compound & symmetry & method & remark & calculated band gap [eV] & measured \\
\hline
Rb$_{2}$Te$_{2}$ (rubidium telluride) & Pbam & HSE06 & - & 1.64 & - \\
K$_{2}$SnSe$_{3}$ (potassium tin selenide) & P$\bar{1}$ & HSE06 & - & 2.61 & - \\
Er$_{7}$PtS$_{5}$ (erbium platinum sulfide) & Cmcm & r2SCAN & 4f levels left out & 0.00 & - \\
BaGeTeO$_{6}$ & P$\bar{6}$c2 & HSE06 & - & 5.05 & - \\
Be2SnGeP4 & I-4 & HSE06 & - & 1.61 & - \\
GeTe$_{7}$Se$_{8}$O$_{32}$ & P1 & r2SCANh & - & 4.08 & - \\
Cd$_{2}$Te$_{3}$O$_{9}$ & P2$_{1}$/c & HSE06 & - & 3.56 & - \\
GeAsSe & Pnna & DD-r2SCANH with spin-orbit coupling & - & 2.38 & - \\
Cu8Zn15BeAl8S32 & I-4 & B3LYP & - & 3.20 & - \\
fcc Ne & Fm-3m & HSE06 & - & 14.35 & band gap = 21.58 eV (solid) \\
VAgTeO$_{6}$ & P$\bar{3}$1c & HSE06 & - & 1.10 & - \\
ordered Mg$_{0.2}$Zn$_{0.8}$O & P3m1 & DD-RSH-CAM with spin-orbit coupling & - & 4.35 & Mg0.2Zn0.8O (alloy, wurtzite, P63mc): optical gap = 3.75 eV (film, 300 K, nominal composition, Mg fraction 0.1725 by EDX, Tauc plot of absorption) \\